GeSi2 (space group P-3m1), -2.4% biaxial strain in the (0001) plane; r2SCAN0; theoretical minimum direct energy gap: 2.478 eV